Simulation summary

formula & symmetry & functional & nearest neighbours (Ti–O) [Å] & nearest neighbours (Sr–F) [Å] & nearest neighbours (Ti–Sb) [Å] \\
\hline
F2 O1 Sb2 Sr2 Ti2 & No. 139 & r2SCAN & 2.06 & 2.48 & 2.88 \\